First-principles data

Calculations on (O2)_i in amorphous In–Ga–Zn–O (In:Ga:Zn = 2:1:2) (void-adjacent site, q = 0 geometry: triplet O2, d(O–Zn) = 2.45 Å, no metal bond on the second O) with r²SCAN (remark: a learned potential made the glass; not checked against measurements, and a related check on crystals missed; one site in one model) yield a double acceptor level (-/2-) below Ec of 0.11 eV.

With r²SCAN, we obtain for cubic calcium fluoride CaF2 (Fm-3m, cubic) (CaF2 prototype, tensile axis ∥ [100], all other σij = 0) a small-strain Young's modulus of 151 GPa.

With transition-state theory on r2SCAN+rVV10, we obtain for the reaction [S]* + Ta(NtBu)(NMe2)3 → NMe2* + [S]Ta(NtBu)(NMe2)2* (Ta(NtBu)(NMe2)3 = (tert-butylimido)tris(dimethylamido)tantalum) at a full inhibitor layer of butanethiol (bound by BuSH → C4H9* + S* + ½ H2; 2.7 per nm²) on bare W(110) (1.48 nm² cell, gas at 10 Pa) (remark: not checked against measurements; from a constrained structure, not a true saddle; the product can fall back, so it assumes a further step that takes 1 s; the separated products may be too high; with estimated vibrations) a log10(r_net / s⁻¹) per site at 150 °C, competing reactions neglected of -22.2, a log10(r_net / s⁻¹) per site at 250 °C, competing reactions neglected of -21.3 and a log10(r_net / s⁻¹) per site at 350 °C, competing reactions neglected of -20.9.

Calculations on the F_O–V_O complex in monoclinic HfO2 (P21/c, monoclinic) (first O site 4-coordinate by Hf, mean 2.20 Å, second O site 3-coordinate by Hf, mean 2.08 Å, spin-only moments 0 μB (charge -1) and 1 μB (charge -2)) with HSE yield a double acceptor level (-/2-) above Ev of 5.61 eV and a double acceptor level (-/2-) below Ec of 0.11 eV.